formula	method	result
beryllium carbide (111) [Fm3̄m] with a molybdenum ditelluride (0001) [P6₃/mmc] overlayer	r²SCAN+rVV10 with HSE06 band edges	valence band lineup (MoTe₂ measured from Be₂C) -0.625 eV; conduction band lineup (MoTe₂ measured from Be₂C) -1.33 eV
P63mc ZnO(11-20) on Pmc21 InGaN2(100) [wurtzite (11-20)], fit 3	r²SCAN+rVV10 with HSE06 band edges	valence band lineup (ZnO measured from InGaN₂) -0.964 eV; conduction band lineup (ZnO measured from InGaN₂) -0.0366 eV
Y₂MoO₆(010) [C2/c] with an aluminum nitride (112̄0) [P6₃mc] overlayer	r²SCAN+rVV10 with HSE06 band edges	valence band lineup (AlN measured from Y₂MoO₆) 0.607 eV; conduction band lineup (AlN measured from Y₂MoO₆) 2.92 eV
magnesium heptaboride (010) [Imma] with a lead chlorofluoride (001) [P4/nmm] overlayer	r²SCAN+rVV10 with HSE06 band edges	valence band lineup (PbClF measured from MgB₇) -2.74 eV; conduction band lineup (PbClF measured from MgB₇) -0.604 eV
silica(101̄1) [P3₂21] with a beryllium oxide (112̄0) [P6₃mc] overlayer, coincidence cell 2	r²SCAN+rVV10 with HSE06 band edges	valence band lineup (BeO measured from SiO₂) 0.320 eV; conduction band lineup (BeO measured from SiO₂) 2.05 eV
RbLuS₂(0001) [R3̄m] with a potassium lutetium sulfide (0001) [R3̄m] overlayer, coincidence cell 2	r²SCAN+rVV10 with HSE06 band edges	valence band lineup (KLuS₂ measured from RbLuS₂) -0.0444 eV; conduction band lineup (KLuS₂ measured from RbLuS₂) 0.00485 eV
Ga₂AsP(100) [P4̄m2] [zincblende (110)] with a calcium titanate (001) [Pnma] overlayer	r²SCAN+rVV10 with HSE06 band edges	valence band lineup (CaTiO₃ measured from Ga₂AsP) -3.61 eV; conduction band lineup (CaTiO₃ measured from Ga₂AsP) -1.44 eV
F-43m ZnSe(111)A on P63mc ZnS(0001)B, fit 2	r²SCAN+rVV10 with HSE06 band edges	valence band lineup (ZnSe measured from ZnS) 0.796 eV; conduction band lineup (ZnSe measured from ZnS) -0.304 eV
Fm-3m NaCl(110) on Cm AlGa3N4(010) [wurtzite (11-20)]	r²SCAN+rVV10 with HSE06 band edges	valence band lineup (NaCl measured from AlGa₃N₄) -2.74 eV; conduction band lineup (NaCl measured from AlGa₃N₄) 0.211 eV
potassium bismuthide (0001) [P6₃/mmc] with a gallium antimonide (110) [F4̄3m] overlayer, coincidence cell 2	r²SCAN+rVV10 with HSE06 band edges	valence band lineup (GaSb measured from K₃Bi) -0.537 eV; conduction band lineup (GaSb measured from K₃Bi) -0.0927 eV
Fm-3m CaSe(100) on Cmc21 Al4CO4(010)	r²SCAN+rVV10 with HSE06 band edges	valence band lineup (CaSe measured from Al₄CO₄) 2.56 eV; conduction band lineup (CaSe measured from Al₄CO₄) 0.197 eV
yttrium tantalate (001) [P2/c] with an yttrium scandate (110) [Pnma] overlayer	r²SCAN+rVV10 with HSE06 band edges	valence band lineup (YScO₃ measured from YTaO₄) 0.270 eV; conduction band lineup (YScO₃ measured from YTaO₄) 0.941 eV
Cmcm CaSO4(010) on Ia-3 Lu2O3(100)	r²SCAN+rVV10 with HSE06 band edges	valence band lineup (CaSO₄ measured from Lu₂O₃) -0.803 eV; conduction band lineup (CaSO₄ measured from Lu₂O₃) 1.70 eV
titanium nickel tin (100) [F4̄3m] with a lithium fluoride (100) [Fm3̄m] overlayer	r²SCAN+rVV10 with HSE06 band edges	valence band lineup (LiF measured from TiNiSn) -5.99 eV; conduction band lineup (LiF measured from TiNiSn) 5.26 eV
Fm-3m NaH(100) on Pm-3m Ca3BiN(110), fit 2	r²SCAN+rVV10 with HSE06 band edges	valence band lineup (NaH measured from Ca₃BiN) -3.43 eV; conduction band lineup (NaH measured from Ca₃BiN) 0.758 eV
Zn₃Mo₂O₉(001) [P2₁/m] with a gallium arsenide (111)B [F4̄3m] overlayer	r²SCAN+rVV10 with HSE06 band edges	valence band lineup (GaAs measured from Zn₃Mo₂O₉) 3.52 eV; conduction band lineup (GaAs measured from Zn₃Mo₂O₉) 0.419 eV